Formula; Space group; System; experimental value; Theory; Remark; Result
hexagonal RhCo; P-6m2, #187; +3% equibiaxial strain in (0001), other strain components zero; -; GGA-PBE; -; "electronic DOS in a window of about ±0.2 eV centered on the Fermi energy 1.132 states/eV per atom; Fermi-surface average of v_F 3.453 10⁵ m/s; degree of spin polarisation around E_F -17.27 %; maximum atom-resolved spin moment 1.980 μ_B"
Mn5Rh8C4; Amm2; -; -; GGA-PBE; -; magnetization M 0.3 μB per atom
monoclinic TiWN; Cm, #8; -; -; WC; -; electronic DOS in a window of about ±0.2 eV centered on the Fermi energy 0.374 states/eV per atom
cubic CrSe; Fm-3m, #225; pressure: 3 GPa; -; GGA-PBEsol; -; θ_D^el 343.1 K
SrFe2B2O6; I4/mcm; -; -; PBE+U; -; enthalpy of formation -2.5 eV per atom
tetragonal Ba2GaSbO6; P4/mmm, #123; -; -; GGA-PBE; -; "isotropic shear modulus μ (Hill approximation) 84.82 GPa; E_VRH 207.5 GPa; stiffness matrix element C11 248.8 GPa; stiffness matrix element C12 82.18 GPa; stiffness matrix element C13 77.84 GPa; stiffness matrix element C33 170.1 GPa"
trigonal ordered Ta1.5Nb1.5CS2; P-3m1, #164; -; -; MACE-MPA-0 (machine-learned potential); -; enthalpy of formation -0.5 eV per atom
YTiO3; R3c; -; YTiO3 (Pnma): ordered moment = 0.77 μB (powder, for Ti, low temperature, neutron diffraction); DFT-LDA; -; "electronic DOS in a window of about ±0.2 eV centered on the Fermi energy 0.428 states/eV per atom; degree of spin polarisation around E_F 41.53 %; maximum atom-resolved spin moment 0.543 μ_B"
monoclinic WSTe; Pm, #6; -2% [010] uniaxial strain; -; r²SCAN; -; electronic DOS in a window of about ±0.4 eV centered on the Fermi energy 0.252 states/eV per atom
rhombohedral Ta2NbW2C5; R-3m, #166; +1.5% biaxial strain parallel to (0001); -; GGA-PBEsol; -; out-of-plane strain normal to (0001) -1.177 %
orthorhombic La3Ge2N3O4; Immm, #71; -; -; GGA-PBE; -; mean atomic volume 13 Å³ per atom
CaZn3O4; Pm; -; -; revPBE+D3(BJ); -; directional harmonic mean hole mass ⟨1/m_h*⟩⁻¹ 0.772 m_0
rhombohedral ordered In0.5Ga0.5O; R3m, #160; -; -; LDA (VWN); doubtful: the gap is so narrow that the bands may be crossed or inverted; calculated smallest direct gap 0.267 eV
monoclinic ordered AsSbSe1.5Te1.5; Cm, #8; -; -; PBE+D3(BJ); -; mean atomic volume 27 Å³ per atom
rhombohedral Bi2MnFeO6; R3, #146; +2% equibiaxial strain in (0001), other strain components zero; -; GGA-PBEsol; -; magnetization M 0.7 μB per atom
monoclinic InSbSTe2; Pm, #6; -; -; MACE-MPA-0 (machine-learned potential); -; enthalpy of formation -0.3 eV per atom